* SnHgAg2Te2Se2 (space group C2): DFT (r2SCAN) r2SCAN λep at a hole doping of 0.1 h⁺/atom 0.40, ω_log (r2SCAN, 0.1 holes/atom) 5.1 meV, anisotropic Tc at a doping of 0.1 holes per atom (r2SCAN) 0.2 K, r2SCAN Tc for p-type doping of 0.1 holes per atom 0.2 K
* GaAgSi2P4 (space group I-42m): DFT (r2SCAN) r2SCAN λep at a hole doping of 0.1 h⁺/atom 0.37, ω_log (r2SCAN, 0.1 holes/atom) 14.7 meV, anisotropic Tc at a doping of 0.1 holes per atom (r2SCAN) 0.3 K, r2SCAN Tc for p-type doping of 0.1 holes per atom 0.3 K